Simulation summary

## α-cristobalite SiO2(101) with a single-silanol density of 4.9 nm⁻², band of the symmetric N-C stretch of CH3 bonded to N (3 modes per cell) at the reacting site after the step Zr-O-H* + Hf(NMe2)4 → Zr-O-Hf(NMe2)3* + HNMe2 (earlier: ZrCl4 binds at O-H and loses Cl as HCl, then H2O replaces the grafted group's Cl with OH, releasing HCl (three times)), slab model with a cell area of 1.6 nm²
rev-vdW-DF2 results
remark: such values missed their lab check in r2SCAN+rVV10; the product may have lower forms
harmonic freq. (intensity-weighted avg.): 954 cm⁻¹